We ran PBE0-D3(BJ)//ωB97X-D3(BJ) on gaseous TeF4 (name: tellurium tetrafluoride) (remark: not checked against measurements) and found that its IE_v is 12.57 eV, its adiabatic ionization energy (AIE) is 12.06 eV, its E(neutral) − E(anion) with both at the neutral equilibrium geometry is 0.91 eV and its anion vertical electron detachment energy (VEDE) is 4.19 eV.

When a pair made of a silicon-for-hafnium substitution and a nitrogen-for-oxygen substitution in monoclinic HfO2 [P2_1/c] (charge-state-specific ground-state geometry) is calculated with HSE06 (remark: the supercell may bias an open shell's anisotropy; not checked against measurements), the lowest eigenvalue of the elastic dipole tensor in charge state +2, with the Fermi level at the VBM (positive for lattice expansion) is -9.0 eV, the median eigenvalue of P_ij for q = +2 and E_F = E_v (positive = lattice expansion) is 4.1 eV and the maximum principal elastic dipole, charge +2, E_F − E_VBM = 0 (positive for expansion) is 16.0 eV.

When O vacancy near the amorphous Al2O3/amorphous InGa3Zn2O8 interface (d_int = 2.0 Å (in a-Al2O3, from interface #1)) is calculated with r²SCAN (remark: one site in one model; a metastable level in HSE06; the same calculation in HSE06 missed its lab check), the defect level (+1/0) above E_V of a-InGa3Zn2O8 is 1.67 eV.

When an intermediate in the gas-phase formation of MoClF5 and AlCl2F from MoF6 and AlCl3 via ligand exchange (2S+1 = 1, both reactant-side and product-side bonds present) is calculated with ωB97X-D3(BJ), the Mo–F distance (bond broken in the reaction) is 2.14 angstrom, the Mo-F MBO (bond broken on reaction) is 0.37, the Al–Cl distance (bond broken in the reaction) is 2.23 angstrom, the Al-Cl MBO (bond broken on reaction) is 0.69, the separation of the molybdenum and chlorine atoms between which the reaction forms a bond is 2.59 angstrom and the Mayer bond order (MBO) of the Mo–Cl bond created during the reaction is 0.71.

When the reaction HfCp2Cl2 → Hf(C5H5)Cl2* + C5H5* (HfCp2Cl2 = dichlorobis(cyclopentadienyl)hafnium) on bare Cu(111) slab (0.88 nm² supercell) is calculated with optB88-vdW//r2SCAN+rVV10 (remark: not checked against measurements), the energy change of reaction from isolated reactants to adsorbed products is -0.70 eV.

When the transition state of the gas-phase ligand exchange Ir(acac)(CO)2 + BH3 → IrH(CO)2 + BH2OC(CH3)(CHC(CH3)(O)) (singlet path, step 1 of 2; acac: acetylacetonate) is calculated with ωB97X-D3(BJ), the abs(ν_imag) is 118 cm-1 and the Hirshfeld charge of the first reactant fragment is 0.30 e.

When a Si atom (bonded to 4 Si at 2.34 to 2.36 Å; 2.6 Å from the defect's centre; 7.2 Å into the Si0.75Ge0.25 from the Si0.75Ge0.25/SiO2 interface at the channel's lower face) at interstitial H (charge -1; 7.5 Å into the Si0.75Ge0.25 from the Si0.75Ge0.25/SiO2 interface at the channel's lower face) in a stack of Si0.75Ge0.25(001) channel strained to Si with HfO2/SiO2 as gate dielectric is calculated with HSE06 ΔSCF (remark: atoms' shifts narrowly missed their lab check; one small model of the interface; the alloy is an ordered stand-in; the frozen core made Si's shifts 12% too large in test molecules), the Si 2p CLS vs. the mean BE in the defect-free Si0.75Ge0.25 interior is -0.46 eV.

When adsorbed BH2N(C(CH3)(NCH3))(CH3) on the (111) surface of iridium is calculated with detailed balance with unit sticking on optB88-vdW//rev-vdW-DF2 (remark: the same calculation in rev-vdW-DF2 missed its lab check on binding energies; a bond is so stretched that an adsorbate may be little more than its pieces; some starts fell apart, so it may be short-lived), the log10(k_des/s⁻¹) at 200 °C is -8.1, the log10(k_des/s⁻¹) at 300 °C is -3.1 and the log10(k_des/s⁻¹) at 400 °C is 0.4.

When Sn on Al's site in alpha-Al2O3 [R-3c] (charge +1, atom: Al with 6 O at 1.83 to 2.04 Å, 2.8 Å from the defect) is calculated with r2SCAN ΔSCF (remark: such values missed their lab check, which had only other elements), the Al 2p core-level binding energy shift from the defect-free crystal is 0.61 eV, the initial-state Al 2p binding-energy shift with respect to the pristine crystal is 0.63 eV and the final-state relaxation contribution to the Al 2p BE shift from the perfect-lattice value is -0.02 eV.

We ran transition-state theory with Eckart tunneling on r2SCAN-D4//ωB97X-D3(BJ) on the formation of Nb(CH3)3Cl and HCl from Nb(CH3)3Cl2 and a free H atom via gas-phase abstraction (remark: not checked against measurements) and found that its log10(k_∞/cm³ molecule⁻¹ s⁻¹) at 100 °C is -10.4, its log10(k_∞/cm³ molecule⁻¹ s⁻¹) at 200 °C is -10.3, its log10(k_∞/cm³ molecule⁻¹ s⁻¹) at 300 °C is -10.2 and its log10(k_∞/cm³ molecule⁻¹ s⁻¹) at 400 °C is -10.1.

When a Ga atom (bonded to 4 O; 2.61 Å from the defect) at an O vacancy holding two H (charge 0; as two H on metals; the missing O was bonded to 3 In and 1 Ga; nearest metals Ga at 1.9 Å, In at 2.3 Å, In at 2.3 Å, In at 2.4 Å and In at 3.5 Å) in amorphous In-Ga-Zn oxide (In:Ga:Zn = 5:1:3) is calculated with r²SCAN (remark: not checked against measurements; a learned potential made the glass; with the core hole its sign may differ), the Ga 1s binding energy shift in the initial-state approximation, relative to the Ga mean in the pristine film is -0.23 eV and the Ga 1s binding energy shift in the initial-state approximation, relative to the same atom without the defect is 0.05 eV.

We ran B3LYP-D4/C-PCM with no outer waters on [TaF6]- (solvent: water) (octahedral, spin multiplicity 1) and found that its zero-point energy correction is 30.6 kJ mol⁻¹, its harmonic frequency ω of the symmetric stretching vibration of the bonds around Ta is 661 cm-1 and its tantalum coordination number (CN) is 6.

When an isolated pair of neutral Hg and Pb atoms (lowest electronic state found, spin-unrestricted) is calculated with scalar-relativistic r2SCAN, the expectation value of the total spin-squared operator S² at r = 1 Å is 0.00, the expectation value of the total spin-squared operator S² at r = 1.1 Å is 0.00, the expectation value of the total spin-squared operator S² at r = 1.2 Å is 0.00, the expectation value of the total spin-squared operator S² at r = 1.3 Å is 2.01, the expectation value of the total spin-squared operator S² at r = 1.4 Å is 2.01 and the expectation value of the total spin-squared operator S² at r = 1.5 Å is 2.01.

We ran PBEsol on rescaled r2SCAN geometries on cleavage through a sheet of Ti on Ru sites in the (0001) plane of Ru [P6_3/mmc] (1 Ti per 4 primitive in-plane unit cells (planar density 3.95 × 10¹⁴ cm⁻²), electrically neutral cell, fracture plane between layers initially 2.13 Å apart) (remark: not checked against measurements) and found that its relaxed work of separation W_sep (both surfaces combined) is 5.94 J/m2.

We ran r²SCAN on an O atom (bonded to 2 In and 1 Zn at 1.89 to 2.09 Å) in amorphous InGaZnO_x (In/Ga/Zn molar ratio 4/2/3) (non-defective cell, melt-quench realization 2) (remark: such values missed their lab check; a learned potential made the glass) and found that its ¹⁷O C_Q is 4.10 MHz and its asymmetry parameter of the nuclear quadrupole interaction is 0.49.

We ran ωB97M-V//ωB97X-D3(BJ) on the gas-phase dissociative ionization e⁻ + CoCp(CO)(N2) → CoCp(CO)⁺ + N2 + 2 e⁻ (remark: not checked against measurements; a ground state's spin is unsure) and found that its thermodynamic threshold energy at 0 K is 7.26 eV.